Simulation summary

We ran HSEsol on Pd2In3 (space group P-3m1) and found that its DOS within ~0.4 eV of E_F is 0.226 states/eV per atom. We ran r2SCAN+SOC on a neutral Ge-on-Si antisite in Ta4C2SiGe (space group P-6m2) (32-atom cell) and found that its DOS within ~0.4 eV of E_F is 0.308 states/eV per atom. We ran r2SCAN+D3(BJ)-ATM on a vanadium substitutional on Ti (next to 2 As and 10 Ti) in Ti3As (space group I-4) (substituted fraction x = 1/24) and found that its DOS within ~0.4 eV of E_F is 0.783 states/eV per atom. We ran rev-vdW-DF2 on a neutral Zr-on-Ti antisite in ordered Zr0.5Ti1.5C (space group P-3m1) (36-site supercell) and found that its DOS within ~0.4 eV of E_F is 0.877 states/eV per atom. When an As substitutional on Ge in IrNiGe2Si2 (space group R-3m) (substituted fraction x = 1/8) is calculated with LDA, the DOS within ~0.4 eV of E_F is 0.313 states/eV per atom. We ran optB88-vdW on a B substitutional on C (site 2 of 2) in Ta4AuC3 (space group P63/mmc) (16.7% B doping) and found that its DOS within ~0.4 eV of E_F is 0.408 states/eV per atom. When Ir substituting for Co in V6RhCo (space group Pm-3) (1 in 4) is calculated with AM05, the DOS within ~0.4 eV of E_F is 1.014 states/eV per atom. We ran r2SCAN on a neutral Ru-on-Al antisite in ZrRuAl (space group Cmcm) (36-atom cell) and found that its DOS within ~0.4 eV of E_F is 0.599 states/eV per atom.